Computed values

Within DFT-HSE06, barium magnesium germanide (BaMg$_{5}$Ge$_{3}$) in Pnma is found to have a calculated E$_{gap}$ of 0.24 eV.
Within DFT-r2SCAN, thorium manganese silicide (Th$_{3}$MnSi$_{5}$) in P$\bar{6}$2m is found to have a bulk modulus K of 109 GPa.
magnesium iron oxide (MgFeO$_{2}$) in P2$_{1}$/c was studied in r2SCAN+U, where its total magnetic moment per atom equals 0.00 μ_B/atom.
nickel germanide (Ni$_{3}$Ge$_{2}$) in P6$_{3}$/m was studied in DFT-r2SCAN, where its formation energy equals -0.24 eV per atom.